Computed values

[r2SCAN on rescaled PBEsol geometries] cubic Ni in Fm-3m, freestanding NW (wire axis ∥ [110], D = 0.61 nm), 7-atom repeat unit, axial transport at 300 K (remark: not checked against measurements): ballistic quantum conductance at ΔE_F = -0.2 eV = 5.94 G₀, ballistic quantum conductance at ΔE_F = -0.1 eV = 6.95 G₀, ballistic quantum conductance at ΔE_F = +0.1 eV = 7.05 G₀, ballistic quantum conductance at ΔE_F = +0.2 eV = 6.38 G₀
[PBEsol] cubic Co in Fm-3m, freestanding NW (wire axis ∥ [100], D = 1 nm), 26-atom repeat unit, axial transport at 300 K (remark: not checked against measurements; a lower magnetic state may have been missed): ballistic quantum conductance at ΔE_F = -0.2 eV = 12.9 G₀, ballistic quantum conductance at ΔE_F = -0.1 eV = 12.9 G₀, ballistic quantum conductance at ΔE_F = +0.1 eV = 12.1 G₀, ballistic quantum conductance at ΔE_F = +0.2 eV = 11.7 G₀
[RPBE on rescaled r2SCAN geometries] Pt2Al3 in P-3m1, free-standing 0.44 nm diameter [0001] nanowire, 5 atoms per repeat, as Al3Pt2, 300 K, current along the wire (remark: not checked against measurements; very sensitive to the Fermi level): conductance in the ballistic limit = 1.11 G₀, ballistic conductance per unit cross-sectional area = 0.544 ×10¹⁵ S/m², (G_bal/A)/(G_bal/A)_bulk = 1.68, CRTA conductivity divided by the bulk value at identical τ = 1.87
[RPBE on rescaled r2SCAN geometries] orthorhombic IrSi in Pnma, freestanding NW (wire axis ∥ [010], D = 1.33 nm), periodic Ir16Si16 cell of 32 atoms, current parallel to the wire, at 300 K (remark: not checked against measurements): conductance in the ballistic limit = 11.2 G₀, ballistic conductance per unit cross-sectional area = 0.611 ×10¹⁵ S/m², (G_bal/A)/(G_bal/A)_bulk = 0.905, CRTA conductivity divided by the bulk value at identical τ = 0.588
[PBEsol on rescaled r2SCAN geometries] hexagonal Ti in P6_3/mmc, freestanding NW (wire axis ∥ [2-1-10], D = 1.16 nm), 18-atom repeat unit, axial transport at 300 K (remark: not checked against measurements; partly reconstructed from the ideal cut; a lower magnetic state may have been missed; another spin state competes): ballistic quantum conductance at ΔE_F = -0.2 eV = 8.52 G₀, ballistic quantum conductance at ΔE_F = -0.1 eV = 9.06 G₀, ballistic quantum conductance at ΔE_F = +0.1 eV = 8.45 G₀, ballistic quantum conductance at ΔE_F = +0.2 eV = 6.93 G₀
[PBEsol on rescaled r2SCAN geometries] cubic OsSi in Pm-3m, freestanding NW (wire axis ∥ [111], D = 0.87 nm), periodic Os12Si12 cell of 24 atoms, current parallel to the wire, at 300 K (remark: not checked against measurements): conductance in the ballistic limit = 7.34 G₀, ballistic conductance per unit cross-sectional area = 0.950 ×10¹⁵ S/m², (G_bal/A)/(G_bal/A)_bulk = 1.96, CRTA conductivity divided by the bulk value at identical τ = 0.712